Simulation summary

At the HSE06 on r2SCAN geometries level, an O atom (bonded to 1 In and 3 Zn; to 2 In and 1 Zn without the defect; 2.15 Å from the defect) at an O vacancy with one H 3.6 Å away (charge -1; as H on metal; the missing O was bonded to 2 In and 1 Zn; the metals nearest to the vacant site are Zn at 1.4 Å, Ga at 1.5 Å, In at 2.4 Å, Zn at 2.9 Å and Zn at 3.5 Å) in amorphous InGaZnO4 (cooled at 3 K/ps) (remark: such values missed their lab check; a learned potential made the glass; metals trap two of the electrons, and in HSE06 such forms are almost never as stable as charge +1) shows a nuclear quadrupole coupling constant C_Q of ¹⁷O of -5.26 MHz. At the r²SCAN level, an O atom (bonded to 3 In; 3.09 Å from the defect) at interstitial H (charge -1; as H on metal; nearest metals In at 1.9 Å, In at 1.9 Å, In at 2.3 Å, In at 3.0 Å and Zn at 3.6 Å) in amorphous indium-zinc oxide (5:1 In:Zn) (remark: such values missed their lab check; a learned potential made the glass; usually not the lowest form at this charge) shows a nuclear quadrupole coupling constant C_Q of ¹⁷O of 5.82 MHz and an asymmetry parameter η of the electric field gradient tensor of 0.34. According to HSE06 on r2SCAN geometries, an O atom (bonded to 2 In and 1 Ga; 3.11 Å from the defect) at interstitial H (charge -1; as a hydroxyl; nearest metals Zn at 2.4 Å, In at 2.7 Å, In at 3.1 Å, Ga at 3.1 Å and Ga at 3.2 Å) in amorphous In-Ga-Zn oxide (In:Ga:Zn = 4:1:1) (remark: such values missed their lab check; a learned potential made the glass; it may ionize in a larger cell; metals trap two of the electrons, and in HSE06 such forms are almost never as stable as charge +1; includes a lasting rearrangement of the glass) has a nuclear quadrupole coupling constant C_Q of ¹⁷O of 5.32 MHz. At the r²SCAN level, an O atom (bonded to 4 In; 3.15 Å from the defect) at interstitial H (charge -1; as a hydroxyl; nearest metals Ga at 2.3 Å, In at 2.4 Å, In at 2.5 Å, In at 2.7 Å and In at 2.8 Å) in amorphous indium-gallium oxide (2:1 In:Ga) (remark: such values missed their lab check; a learned potential made the glass; it may ionize in a larger cell; metals trap two of the electrons, and in HSE06 such forms are almost never as stable as charge +1) shows a nuclear quadrupole coupling constant C_Q of ¹⁷O of 1.62 MHz and an asymmetry parameter η of the electric field gradient tensor of 0.61. According to r²SCAN, an O atom (bonded to 3 Ga at 1.81 to 1.94 Å) in amorphous Ga2O3 (defect-free quenched configuration #5) (remark: such values missed their lab check; a learned potential made the glass) has a nuclear quadrupole coupling constant C_Q of ¹⁷O of -5.70 MHz and an asymmetry parameter η of the electric field gradient tensor of 0.77. According to r²SCAN, an O atom (bonded to 2 In and 1 Ga; 3.61 Å from the defect) at interstitial H (charge -1; as H on metal; nearest metals In at 1.8 Å, Ga at 1.9 Å, Ga at 2.3 Å, In at 2.6 Å and Ga at 3.7 Å) in amorphous In-Ga-Zn oxide (In:Ga:Zn = 3:2:1) (remark: such values missed their lab check; a learned potential made the glass; usually not the lowest form at this charge; includes a lasting rearrangement of the glass; the sign means little, as η is near 1) has a nuclear quadrupole coupling constant C_Q of ¹⁷O of -4.78 MHz and an asymmetry parameter η of the electric field gradient tensor of 1. According to HSE06 on r2SCAN geometries, an O atom (bonded to 2 Ga and 1 Zn at 1.82 to 1.96 Å) in amorphous In-Ga-Zn oxide (In:Ga:Zn = 1:3:2) (defect-free, quenched sample 8) (remark: such values missed their lab check; a learned potential made the glass) has a nuclear quadrupole coupling constant C_Q of ¹⁷O of 5.59 MHz. According to LAK on r2SCAN geometries, an O atom (bonded to 1 In and 2 Ga; 2.88 Å from the defect) at an O vacancy (charge +2; the missing O was bonded to 3 Ga; nearest metals Ga at 2.1 Å, Ga at 2.3 Å, Ga at 2.7 Å, Ga at 2.7 Å and Ga at 3.8 Å) in amorphous indium-gallium oxide (1:5 In:Ga) (remark: such values missed their lab check; a learned potential made the glass) has a nuclear quadrupole coupling constant C_Q of ¹⁷O of -3.53 MHz. At the r²SCAN level, an O atom (bonded to 2 Ga and 1 Zn; 3.53 Å from the defect) at interstitial H (charge -1; as H on metal; nearest metals Zn at 1.7 Å, Ga at 1.9 Å, Ga at 2.8 Å, In at 2.8 Å and Zn at 2.9 Å) in amorphous oxide with a metal composition of In:Ga:Zn = 1:3:6 (remark: such values missed their lab check; a learned potential made the glass; usually not the lowest form at this charge) shows a nuclear quadrupole coupling constant C_Q of ¹⁷O of 5.20 MHz and an asymmetry parameter η of the electric field gradient tensor of 0.34. According to HSE06 on r2SCAN geometries, an O atom (bonded to 3 Ga; 3.75 Å from the defect) at an O vacancy (charge 0; the missing O was bonded to 3 Ga; nearest metals Ga at 1.5 Å, Ga at 1.7 Å, Ga at 2.5 Å, Ga at 3.3 Å and Ga at 3.5 Å) in amorphous oxide with a metal composition of In:Ga:Zn = 1:4:1 (remark: such values missed their lab check; a learned potential made the glass) has a nuclear quadrupole coupling constant C_Q of ¹⁷O of 6.43 MHz. At the LAK on r2SCAN geometries level, an O atom (bonded to 1 In and 2 Zn; to 2 In and 2 Zn without the defect; 2.03 Å from the defect) at an O vacancy (charge +2; the missing O was bonded to 2 In and 2 Zn; nearest metals In at 2.4 Å, In at 2.5 Å, Zn at 2.6 Å, Zn at 2.6 Å and Zn at 3.4 Å) in amorphous indium-zinc oxide (1:5 In:Zn) (remark: such values missed their lab check; a learned potential made the glass) shows a nuclear quadrupole coupling constant C_Q of ¹⁷O of -2.82 MHz. At the r²SCAN level, an O atom (bonded to 2 Ga and 1 Zn; 2.27 Å from the defect) at interstitial H (charge -1; as a hydroxyl; nearest metals Ga at 2.4 Å, Ga at 2.6 Å, Zn at 2.7 Å, Ga at 3.0 Å and Ga at 3.2 Å) in amorphous gallium-zinc oxide (5:1 Ga:Zn) (remark: such values missed their lab check; a learned potential made the glass; metals trap two of the electrons; includes a lasting rearrangement of the glass) shows a nuclear quadrupole coupling constant C_Q of ¹⁷O of 5.59 MHz and an asymmetry parameter η of the electric field gradient tensor of 0.60.